First-principles data

r2SCAN+rVV10 predicts that Al₆NbTa (C2/m, monoclinic) (C2/m ordering, 83% unlike pairs) (remark: doubtful: it includes the strain energy of another functional's geometry) has a heat of formation of -0.4 eV atom⁻¹.

HSE06@PBE gives F₃Ga₄P₃ (C2, monoclinic) a calculated energy gap of 1.4 eV.

PBEsol predicts that KLaO₆Sn₂ (P4/mmm, tetragonal) (ε = +2% along [001], all other strain components zero) has an average nearest-neighbor distance of 2.205 Å, a shortest Sn–neighbor distance in the first coordination shell of 2.052 Å and a longest Sn bond length in the first coordination shell of 2.122 Å.

PET-OMat-S (machine-learned potential) predicts that Mn2CoPd (P4/mmm) has a single-crystal elastic constant C44 of 94.07 GPa.

PBE+D3(BJ) predicts that cinnabar (HgS) (P3₂21, trigonal) (-0.75% (101̄0) biaxial strain) (remark: doubtful) has a hole eff. mass (directional harmonic avg.) of 1.178 mₑ.

PET-OMat-S+D3(BJ) (machine-learned potential) gives Sc2InAlN4 (R-3m) (+1.2% biaxial strain in the (0001) plane) an energy difference ΔE with respect to the unstrained lattice of 4.453 meV atom⁻¹ and an average in-plane normal stress (+ tensile, − compressive) of 5.375 GPa.

PBE gives Ca₂O₆RuSn (I4/m, tetragonal) (remark: not the ground state) a theoretical density of 5.268 g/cm^3, an average nearest-neighbor distance of 2.096 Å, a unit-cell edge length a of 5.565 Å, a c-axis length of 8.060 Å and an average of the 8 shortest interatomic distances from the Ca site of 2.614 Å.

rigid-ion Morse (force field) gives CaO₆Sn₂Sr (Fm3̄m, cubic) (under 2.5 GPa) a cell volume per atom of 13 Å3/atom.

r2SCAN predicts that Pb₆SeTe₅ (P3̄m1, trigonal) (ε = +2% along [112̄0], all other strain components zero) has an energy difference ΔE with respect to the unstrained lattice of 3.159 meV atom⁻¹ and an axial stress under uniaxial loading (tensile positive) of 1.464 GPa.

GW (G0W0@PBE) predicts that F₂NaRb (R3̄m, rhombohedral) has a calculated minimum vertical band gap of 9.113 eV.

PBEsol predicts that CoCuTe4 (P21/c) has a unit-cell edge length a of 6.420 Å, a lattice constant b of 6.335 Å, a c-axis length of 6.330 Å, a theoretical density of 8.169 g/cm^3, an average nearest-neighbor distance of 2.558 Å and an interaxial angle β in the conventional cell of 91.74 °.

PBE+U gives GeHf₃O₈ (P4/mmm, tetragonal) a cell volume per atom of 11 Å3/atom.